Computed values

With HSE06 ΔSCF, we obtain for a Si atom (bonded to 3 Si at 2.35 to 2.54 Å; 2.1 Å from the defect's centre; 6.2 Å into the Si0.75Ge0.25 from the interface) at a Ge vacancy (charge 0; 7.7 Å into the Si0.75Ge0.25 from the interface) in a stack of Si0.75Ge0.25(001)/SiO2 heterostructure with the Si0.75Ge0.25 epitaxially strained to Si (remark: atoms' shifts narrowly missed their lab check; one small model of the interface; the alloy is an ordered stand-in; the frozen core made Si's shifts 12% too large in test molecules) a defect-induced shift in the Si 2p binding energy of the same atom of 0.03 eV.

With r²SCAN ΔSCF on HSE06 geometries, we obtain for a Si atom (bonded to 2 O at 1.63 to 1.66 Å and 2 Si at 2.37 to 2.43 Å; 3.8 Å from the defect's centre; 2.1 Å into the Si from the interface) at a Si vacancy (charge 0; 2.1 Å into the Si from the interface) in a stack of SiO2/Si(001) under 1.5% biaxial tension (remark: atoms' shifts narrowly missed their lab check; one small model of the interface; atoms move off their sites; the frozen core made Si's shifts 12% too large in test molecules) a defect-induced shift in the Si 2p binding energy of the same atom of 0.93 eV.

With HSE06 ΔSCF, we obtain for a Si atom (bonded to 5 O at 1.66 to 1.80 Å; 2.6 Å from the defect's centre; 0.5 Å into the amorphous SiO2 from the interface) at an O vacancy (charge +2; 2.0 Å into the amorphous SiO2 from the interface) in a stack of (001)-oriented monoclinic HfO2 on amorphous SiO2 (remark: atoms' shifts narrowly missed their lab check; one small model of the interface; atoms move off their sites; the frozen core made Si's shifts 12% too large in test molecules) a Si 2p core-level shift with respect to the mean binding energy in the interior of a-SiO2 without the defect of 0.06 eV.

Calculations on a Si atom (bonded to 4 N at 1.66 to 1.86 Å; 3.1 Å from the defect's centre; 3.2 Å into the amorphous Si3N4 from the interface at the metal face (0001) of Al0.25Ga0.75N) at an N vacancy (charge +3; 5.3 Å into the amorphous Si3N4 from the interface at the N face (000-1) of Al0.25Ga0.75N) in a stack of Si3N4/Al0.25Ga0.75N stack with interfaces on the polar Al0.25Ga0.75N faces with HSE06 ΔSCF (remark: atoms' shifts narrowly missed their lab check; one small model of the interface; includes a wider rearrangement of the stack; atoms move off their sites; the frozen core made Si's shifts 12% too large in test molecules) yield a defect-induced shift in the Si 2p binding energy of the same atom of 1.31 eV.

With HSE06 ΔSCF on r²SCAN geometries, we obtain for Si on Zr's site next to Sr on Zr's site in monoclinic ZrO2 (space group P21/c) (charge -2, atom: Si with 4 O at 1.61 to 1.69 Å, part of the defect) (remark: such values missed their lab check; the frozen core may make Si's shifts 10 to 20% too large) a Si 2p BE shift referenced to the silicon-on-zirconium defect with charge 0 of -0.70 eV.

Calculations on interstitial Ni in 4H-SiC (space group P63mc) (4H polytype, charge 0, atom: Si with 4 C at 1.86 to 1.97 Å and 1 Ni at 2.26 Å, 2.3 Å from the defect) with r²SCAN ΔSCF (remark: such values missed their lab check; the frozen core may make Si's shifts 10 to 20% too large) yield a Si 2p BE shift referenced to the same crystallographic site in the pristine host of 0.10 eV, a Si 2p XPS chemical shift vs. the mean of all silicon sites in the defect-free crystal of 0.08 eV, an initial-state Si 2p binding-energy shift with respect to the corresponding site in the pristine crystal of 0.18 eV and a core-hole screening component of the silicon 2p XPS chemical shift vs. the same crystallographic site in the defect-free crystal of -0.08 eV.

Calculations on a Si atom (bonded to 1 H at 1.49 Å, 2 O at 1.63 Å and 1 Ge at 2.46 Å; bonded to the added H; 0.5 Å into the amorphous SiO2 from the Si0.75Ge0.25/SiO2 interface at the channel's upper face) at interstitial H (charge 0; spin moment 1 μB; 1.4 Å into the amorphous SiO2 from the Si0.75Ge0.25/SiO2 interface at the channel's upper face) in a stack of HfO2/SiO2 on strained Si0.75Ge0.25(001) lattice-matched in plane to Si with HSE06 ΔSCF (remark: atoms' shifts narrowly missed their lab check; one small model of the interface; the alloy is an ordered stand-in; the mean of any spin-split line; the frozen core made Si's shifts 12% too large in test molecules) yield a defect-induced shift in the Si 2p binding energy of the same atom of 0.14 eV.

With HSE06 ΔSCF, we obtain for a Si atom (bonded to 4 O at 1.58 to 1.69 Å; 3.2 Å from the defect's centre; 1.0 Å into the amorphous SiO2 from the interface) at an O vacancy with added Cl (charge +3; 0.5 Å into the amorphous SiO2 from the interface) in a stack of o-Hf0.5Zr0.5O2(100)/a-SiO2 heterostructure (remark: atoms' shifts narrowly missed their lab check; one small model of the interface; the alloy is an ordered stand-in; the frozen core made Si's shifts 12% too large in test molecules) a defect-induced shift in the Si 2p binding energy of the same atom of 1.20 eV.